Calculated properties

* Zr2Fe3Ni in P63/mmc, neutral Ni vacancy, 36-atom cell: PBEsol (remark: doubtful) D(E) averaged from about 0.4 eV below to about 0.4 eV above E_F 1.034 states/eV per atom, M_tot per cell 0.000 Bohr magnetons, highest spin moment of any atom 1.500 Bohr magnetons
* Sc2Zn2O5 in R3m, no. 160, lead incorporated on the scandium sublattice (PbSc) (5-fold site), substitution level 1/8: r²SCAN M_tot per cell 0.998 Bohr magnetons, highest spin moment of any atom 0.216 Bohr magnetons
* Hf4NbN4 in I4/m, no. 87, (001)-oriented surface, slab thickness = 6.8 Å: HSE06 work function 2.96 eV
* Mg2Zn3Ga4 in Fmmm, (110) surface, 6.6 Å film: HISS (remark: doubtful: the cells may differ in a second way, such as a distortion that only some of them made, so their differences needn't come from the stated change) D(E) averaged from about 0.2 eV below to about 0.2 eV above E_F 0.253 states/eV per atom
* Mg16PSe15 in Imm2, no. 44: revPBE0 computed E_gap (HOMO-LUMO) 2.336 eV, highest spin moment of any atom 0.498 Bohr magnetons
* CoPtCu4 in P-3m1, (10-10) surface, 13.5 Å film: EAM (force field) E_surf 1.99 J m⁻²
* SrAl2Ge2O8 in P-3, no. 147: r²SCAN+D3(BJ)-ATM computed energy band gap 4.59 eV
* LaY3Ni4O10 in Pm, no. 6: r²SCAN Debye temperature from elastic constants 479.0 K
* Y3AgAl3Ge2 in P31m, no. 157, neutral yttrium vacancy (VY), calculated in a cell of 27 atoms: PBEsol D(E) averaged from about 0.4 eV below to about 0.4 eV above E_F 0.424 states/eV per atom
* Ti2SnS4Te2 in Cm, no. 8: vdW-DF3-opt1 D(E) averaged from about 0.4 eV below to about 0.4 eV above E_F 0.324 states/eV per atom
* Sc3As2Te in I4/mmm, no. 139, neutral tellurium on the arsenic site (TeAs), calculated in a cell of 30 atoms: LDA D(E) averaged from about 0.4 eV below to about 0.4 eV above E_F 0.405 states/eV per atom
* Sr2IrN2 in I4/mmm, (001) surface, 18.6 Å film: PBEsol E_surf 0.75 J m⁻²
* PdAgS4 in P2/c, (010) surface, 7.7 Å film: HSE06 D(E) averaged from about 0.2 eV below to about 0.2 eV above E_F 0.408 states/eV per atom
* Sc3PtGa2Al3 in P-62m, no. 189, (10-10)-oriented surface, slab thickness = 5.8 Å: PBEsol E_surf 1.82 J m⁻²
* Li2ScMnS4 in P2/m, no. 10, neutral lithium on the manganese site (LiMn), 32-atom supercell, elemental reference states: PBEsol ΔE_f -1.06 eV
* TlSeO2F in P21/m, no. 11: SevenNet-0 (machine-learned potential) formation energy per atom -1.17 eV atom⁻¹